Computed values

Formula & Theory & Remark & Substitutional impurity formation energy (μ_As set by gaseous AsH3 minus 3/2 H2, μ_Si by bulk solid Si) [eV] \\
\hline
As substituting for one Si atom in the top layer of the Co/Si-terminated CoSi(100) surface & rev-vdW-DF2 & this method missed its lab check on pure metals; the clean slab may be magnetic & -0.91 \\